Compound & Space group & System & Theory & Result & measured \\
\hline
Cs6OTe2 & Fm-3m & - & DFT (r2SCAN) & cell parameter a 11.57 Å; mass density 4.579 g/cm³; mean nearest-neighbour (NN) spacing 3.079 Å & - \\
orthorhombic BaScLiSSe2 & Cmcm, no. 63 & ε_biax = +1% in the (100) plane & DFT (r2SCAN) & cell parameter a 4.069 Å; b-axis lattice constant 13.90 Å; unit-cell edge length c 10.12 Å; mass density 4.400 g/cm³; mean nearest-neighbour (NN) spacing 2.587 Å; min. S–1NN distance 2.361 Å & - \\
monoclinic Sc2SiSe & C2/m, no. 12 & - & DFT (r2SCAN) & cell parameter a 6.664 Å; b-axis lattice constant 3.845 Å; unit-cell edge length c 6.815 Å; mass density 3.962 g/cm³; mean nearest-neighbour (NN) spacing 2.718 Å; mean nearest-neighbour (NN) distance of silicon for a coordination number of 6 2.692 Å & - \\
trigonal Sr2CN2F2 & P-3m1, no. 164 & - & hybrid DFT (HSE06) & cell parameter a 4.044 Å; unit-cell edge length c 8.360 Å; mass density 3.552 g/cm³; mean nearest-neighbour (NN) spacing 1.954 Å; min. Sr–1NN distance 2.501 Å; d_max from Sr to its first coordination shell 2.647 Å & - \\
orthorhombic Pd2AuZn & Cmmm, no. 65 & - & DFT (PBEsol) & cell parameter a 4.117 Å; b-axis lattice constant 4.130 Å; unit-cell edge length c 6.916 Å; mass density 13.42 g/cm³; mean nearest-neighbour (NN) spacing 2.635 Å; mean nearest-neighbour (NN) distance of gold for a coordination number of 12 2.845 Å & - \\
GaAl3N4 & Cm & -0.5% biaxial strain in the (001) plane & DFT (r2SCAN) & cell parameter a 11.38 Å; b-axis lattice constant 3.110 Å; unit-cell edge length c 5.418 Å; mass density 4.056 g/cm³; mean nearest-neighbour (NN) spacing 1.889 Å; min. Ga–1NN distance 1.930 Å & - \\
SrNiCuGa & R3m & - & DFT (r2SCAN) & cell parameter a 4.193 Å; unit-cell edge length c 15.76 Å; mass density 5.804 g/cm³; mean nearest-neighbour (NN) spacing 2.564 Å & - \\
SbTaO4 & Pnc2 & - & hybrid DFT (HSE06) & cell parameter a 5.406 Å; b-axis lattice constant 5.289 Å; unit-cell edge length c 5.678 Å; mass density 7.502 g/cm³; mean nearest-neighbour (NN) spacing 1.927 Å; mean nearest-neighbour (NN) distance of antimony for a coordination number of 2 2.023 Å & SbTaO4 (stibiotantalite, Pna21): density = 7.583 g/cm³ (synthetic, calculated from X-ray cell) \\
InGa2B2As5 & R3m & at 1.5 GPa & DFT (r2SCAN) & cell parameter a 3.796 Å; unit-cell edge length c 47.54 Å; mass density 5.462 g/cm³; mean nearest-neighbour (NN) spacing 2.241 Å; min. In–1NN distance 2.507 Å; d_max from In to its first coordination shell 2.579 Å & - \\
orthorhombic ZrSnO4 & Cmmm, no. 65 & - & DFT (r2SCAN) & cell parameter a 6.799 Å; b-axis lattice constant 6.866 Å; unit-cell edge length c 3.218 Å; mass density 6.056 g/cm³; mean nearest-neighbour (NN) spacing 2.074 Å; mean nearest-neighbour (NN) distance of zirconium for a coordination number of 6 2.098 Å & - \\
CdI2-type VI2 & - & under uniaxial strain of +1.5% in the [1-100] direction & HSE06+D3 & cell parameter a 4.145 Å; unit-cell edge length c 6.842 Å; mass density 5.018 g/cm³; mean nearest-neighbour (NN) spacing 2.853 Å; min. V–1NN distance 2.853 Å; d_max from V to its first coordination shell 2.868 Å & unstrained VI2 (CdI2 type, P-3m1): a = 4.058, c = 6.753 Å, density = 5 g/cm³ (293 K, pyknometry) \\
cubic CaMg2La & Fm-3m, no. 225 & - & DFT (PBEsol) & cell parameter a 7.837 Å; mass density 3.140 g/cm³; mean nearest-neighbour (NN) spacing 3.394 Å & - \\
W3MoSe2Te6 & P3m1 & - & r²SCAN+rVV10 & cell parameter a 3.474 Å; unit-cell edge length c 27.93 Å; mass density 8.938 g/cm³; mean nearest-neighbour (NN) spacing 2.676 Å & - \\
trigonal CsTlTe & P3m1, no. 156 & - & DFT (r2SCAN) & cell parameter a 5.095 Å; unit-cell edge length c 6.165 Å; mass density 5.569 g/cm³; mean nearest-neighbour (NN) spacing 3.407 Å; mean nearest-neighbour (NN) distance of thallium for a coordination number of 3 3.221 Å & - \\
Cu2SnBr6 & R-3 & at 4 GPa & HSE06+D3 & cell parameter a 6.505 Å; unit-cell edge length c 17.59 Å; mass density 5.606 g/cm³; mean nearest-neighbour (NN) spacing 2.388 Å; min. Sn–1NN distance 2.596 Å; d_max from Sn to its first coordination shell 2.596 Å & - \\
monoclinic ScBiO3 & Cc, no. 9 & ε_biax = -3% in the (001) plane & DFT (PBEsol) & cell parameter a 9.532 Å; b-axis lattice constant 5.609 Å; unit-cell edge length c 10.13 Å; mass density 7.754 g/cm³; mean nearest-neighbour (NN) spacing 2.100 Å; min. Bi–1NN distance 2.202 Å & - \\
AgIn3As2S2 & P-4m2 & at 1.5 GPa & hybrid DFT (HSE06) & cell parameter a 4.190 Å; unit-cell edge length c 11.84 Å; mass density 5.323 g/cm³; mean nearest-neighbour (NN) spacing 2.548 Å; min. In–1NN distance 2.508 Å; d_max from In to its first coordination shell 2.603 Å & - \\
tetragonal Pd5SnSe2 & I4/mmm, no. 139 & ε_biax = +3% in the (001) plane & r²SCAN+D3(BJ) & cell parameter a 4.099 Å; unit-cell edge length c 17.35 Å; mass density 9.213 g/cm³; mean nearest-neighbour (NN) spacing 2.571 Å; min. Pd–1NN distance 2.496 Å; d_max from Pd to its first coordination shell 2.899 Å & - \\
orthorhombic RuRhPtAl3 & Amm2, no. 38 & ε_biax = -3% in the (001) plane & DFT (r2SCAN) & cell parameter a 2.992 Å; b-axis lattice constant 4.053 Å; unit-cell edge length c 12.87 Å; mass density 10.21 g/cm³; mean nearest-neighbour (NN) spacing 2.521 Å; min. Rh–1NN distance 2.523 Å & - \\
monoclinic NaTlFe2S4 & C2, no. 5 & - & DFT (PBEsol) & cell parameter a 6.914 Å; b-axis lattice constant 10.49 Å; unit-cell edge length c 5.099 Å; mass density 4.618 g/cm³; mean nearest-neighbour (NN) spacing 2.378 Å; conventional-cell β 114.7 deg & - \\
tetragonal CdGa2O4 & P-42m, no. 111 & - & hybrid DFT (HSE06) & cell parameter a 4.353 Å; unit-cell edge length c 5.230 Å; mass density 5.292 g/cm³; mean nearest-neighbour (NN) spacing 1.903 Å & CdGa2O4 (spinel, Fd-3m): density = 6.62 g/cm³ (X-ray density) \\
rutile GeO2 & - & - & hybrid DFT (HSE06) & cell parameter a 4.409 Å; unit-cell edge length c 2.862 Å; mass density 6.247 g/cm³; mean nearest-neighbour (NN) spacing 1.872 Å; min. O–1NN distance 1.872 Å; d_max from O to its first coordination shell 1.910 Å & a = 4.403, c = 2.866 Å (rutile), density = 6.2777 g/cm³ (rutile, 298 K, X-ray density) \\
monoclinic Au2SbSe & Cm, no. 8 & - & DFT (PBEsol) & cell parameter a 6.810 Å; b-axis lattice constant 3.941 Å; unit-cell edge length c 6.752 Å; mass density 11.58 g/cm³; mean nearest-neighbour (NN) spacing 2.682 Å; mean nearest-neighbour (NN) distance of selenium for a coordination number of 3 2.650 Å & - \\
tetragonal MgHgGe2As4 & I-4, no. 82 & under uniaxial strain of +2.4% in the [001] direction & DFT (r2SCAN) & cell parameter a 5.914 Å; unit-cell edge length c 11.51 Å; mass density 5.526 g/cm³; mean nearest-neighbour (NN) spacing 2.496 Å; min. As–1NN distance 2.450 Å; d_max from As to its first coordination shell 2.654 Å & - \\